Simulation summary

compound & space group & case & theory & remark & result \\
\hline
HgNiHo & Cmcm & - & r²SCAN & - & volumetric mass density 11.93 g/cc; E_hull (compound itself excluded from the hull) -22 meV atom⁻¹; total density of states (TDOS) at E_F 0.58 per eV per atom \\
Ga8PdSc2 & P4/mmm & neutral missing Sc atom (v_{Sc}), Sc-rich & r²SCAN & - & energy of formation 2.1 eV \\
Ti3InN & Pm-3m & (100) surface & r2SCAN+rVV10 & - & specific surface energy 2.0 J/m2 \\
Th4Si3S & Cmmm & - & r²SCAN & - & B_0 96 GPa \\
AlPtHf & P-62m & (11-21) surface plane & r²SCAN & on the HfPt side of (11−21), C next to Hf, H to Hf and Pt & activation barrier E_a for CH4(ads) dissociation calculated with the r2SCAN functional 0.70 eV; energy barrier for dissociating gaseous CH4 on the surface (r²SCAN) 0.443 eV; r2SCAN transition-state energy for CH4 dissociation 0.44 eV \\
VSi & Fm-3m & no spin & r²SCAN & - & formation enthalpy 0.0 eV atom⁻¹ \\
AlZr3C2 MAX phase & - & compare: mixture & RPBE & - & volume V from the Hammer–Hansen–Nørskov functional (RPBE) 16.29 Å3/atom; RPBE formation energy -0.736 eV atom⁻¹ \\
GaAgTeSe & I2_12_12_1 & - & r2SCAN+rVV10 & - & cell volume per atom 27 Å3/atom \\
NiCo3Si8 & Pm-3m & In at infinite dilution & r²SCAN & - & ΔH_sol(In) 1.69 eV; enthalpy of dissolution per In atom at saturation 1.69 eV; ΔV_rel(In) 10.6 Å^3 \\
Al24AgTi7 & P4/mmm & - & r²SCAN & - & B_0 112 GPa \\
Rh7InBa8F40 & P-1 & (0 1 0) surface plane & r²SCAN & perhaps lowered by a distortion & specific surface energy 0.5 J/m2 \\
SnNa2Se3 & P2_1/c & - & the study of doping limits (r2SCAN+rVV10, against HSE06's band edges) & - & depth of the n-type pinning level below the bottom of the conduction band 0.40 eV \\
Pd9Ti2Sb & P4/mmm & - & r²SCAN & - & volumetric mass density 10.66 g/cc; E_hull (compound itself excluded from the hull) 22 meV atom⁻¹; atomisation energy per atom 4.63 eV atom⁻¹; total density of states (TDOS) at E_F 0.40 per eV per atom \\
TaHfB3 & Cmcm & - & r²SCAN & - & elastic shear modulus 240 GPa; elastic modulus 558 GPa \\
Tl4Ho5 & P6_3/mcm & (21-30) surface plane & r²SCAN & - & electron work function 3.6 eV \\
InHg2CuS4 & Pmn2_1 & - & HSE06 with spin-orbit coupling where it matters, averaged at 300 K, over all directions & - & average hole effective mass (HSE06) 1.27 mₑ \\